Computed values

crystal  space group  theory  E_form [eV atom⁻¹]
FeNiGa  P63/mmc  DFT (PBE)  -0.19
nitrogen monoxide  P21/m, monoclinic  r2SCAN+D4  0.29
Mn2 O5 P1  C2/c, monoclinic  HSE06 hybrid DFT  -2.18
Na1 Ni3 O4  Immm, orthorhombic  r2SCAN+U  -1.27
Li1 Sn1 Y1  P63/mmc, hexagonal  r2SCAN meta-GGA  -0.76
Na2 S3 Th1  C2/c, monoclinic  HSEsol  -1.82
Cs1 Cu1 La2 Se6  C2/m, monoclinic  r2SCAN meta-GGA  -1.50
Ce3U2O10  C2/m  r2SCAN+U  -3.76
Cu1 Ga1 Te4 Y2  R3m, rhombohedral  r2SCAN+rVV10  -1.05
Ba2 I6 Mg1  P-3, trigonal  vdW-DF-cx  -1.57
Li12 N2 O5  Pmmm, orthorhombic  r2SCAN meta-GGA  -1.58
AsPS2Br4  P1  r2SCAN+D4  -0.21
C2 Nb1 Sc2  P-3m1, trigonal  r2SCAN meta-GGA  -0.70
CsCrF3  Cc  r2SCAN+rVV10  -2.90
Cs2Rb2OBr2  I4/mmm  r2SCAN+rVV10  -1.67
alpha-gadolinium(III) sulfide  -  DFT (PBE)  -2.10